First-principles data

Q: What does HSE06 give for a Si dangling-bond trap with three C back-bonds near the nitridated SiO2/4H-SiC interface on the polar faces (0.7 Å into the 4H-SiC from interface 1, the Si face, (0001), of 4H-SiC against nitrided SiO2) (remark: one site in one model; this method missed its lab check)?
A: The Fermi-contact term A_iso for Si-29, atom of highest spin density, q = 0 is -592.8 MHz.

Task: estimate the HSE06 result for a regular Si-Si bond with added 2 H near the interface of nitrided SiO2 on Si(001) (Si side of interface 1, d = 1.2 Å) (remark: one site in one model; this method missed its lab check).
Answer: Fermi-contact term A_iso for Si-29, atom of highest spin density, q = +1 -256.6 MHz